LiPd2Sc [Fm-3m] | r2SCAN | density 6.99 g/cm³ | energy above competing phases 26 meV/atom | cohesive energy 4.17 eV/atom | states at Fermi level 0.45 per eV per atom
HgSiSe3 [I-42d] | r²SCAN+rVV10 | density 5.83 g/cm³ | energy above competing phases 31 meV/atom | cohesive energy 3.11 eV/atom
In4Sn [P-3m1] | r²SCAN+rVV10 | density 7.38 g/cm³ | cohesive energy 2.77 eV/atom | states at Fermi level 0.42 per eV per atom
caesium metaarsenite (CsAsO2) [Ama2] | r²SCAN+rVV10 | density 4.14 g/cm³ | energy above competing phases 24 meV/atom | cohesive energy 4.03 eV/atom
selenious anhydride (SeO2) [Ama2] | r2SCAN | density 4.16 g/cm³ | energy above competing phases 11 meV/atom | cohesive energy 3.43 eV/atom [experiment: SeO2 (selenolite, tetragonal, P42/mbc): density = 4.161 g/cm³ (299 K, X-ray diffraction)]
Nb2Pt3Sn3 [Imm2] | r2SCAN | density 10.37 g/cm³ | cohesive energy 5.46 eV/atom | states at Fermi level 0.26 per eV per atom
CsH [P63/mmc] | r²SCAN+rVV10 | density 3.69 g/cm³ | cohesive energy 1.85 eV/atom [experiment: CsH (Fm-3m): cohesive energy = 82 kcal/mol; CsH (cubic, Fm-3m): density = 3.42 g/cm³ (298 K)]
Heusler Cu2HfAl [Fm-3m] | r2SCAN | density 9.45 g/cm³ | energy above competing phases 14 meV/atom | cohesive energy 4.79 eV/atom | states at Fermi level 0.28 per eV per atom
CoHfSn [P-62m] | r2SCAN | density 11.44 g/cm³ | energy above competing phases 13 meV/atom | cohesive energy 5.16 eV/atom | states at Fermi level 0.21 per eV per atom
potassium tribromide (KBr3) [Pnma] | r²SCAN+rVV10 | density 3.67 g/cm³ | energy above competing phases -43 meV/atom | cohesive energy 2.38 eV/atom
BiIn3O6 [R3] | r2SCAN | density 7.95 g/cm³ | energy above competing phases 58 meV/atom | cohesive energy 4.30 eV/atom
PdCuBe [P4/mmm] | r2SCAN | density 8.78 g/cm³ | energy above competing phases 59 meV/atom | cohesive energy 4.25 eV/atom | states at Fermi level 0.26 per eV per atom